Computed values

| compound | symmetry | theory | remark | enthalpy of formation [eV/atom] |
|---|---|---|---|---|
| La4NiPt3Si4 | C2, #5 | r²SCAN | - | -1.12 |
| ordered Al0.25In0.75Te | I422, #97 | LDA | - | -0.16 |
| Mo2RhCu | Pmmm, #47 | MS-PBEl | doubtful: it includes the strain energy of another functional's geometry | 0.01 |
| Hf2SnN | R3m, #160 | HSE06 | - | -1.04 |
| Pb2TeCl2 | P-3m1, #164 | GGA-PBEsol | - | -0.82 |
| SrCaIr4Ge4 | Cmmm | r2SCAN+SOC | - | -0.70 |
| Re2S3Se | Pm | vdW-DF3-opt1 | - | -0.46 |
| CuIn4 | Pm-3m | HSE06 | doubtful: it includes the strain energy of another functional's geometry | 0.12 |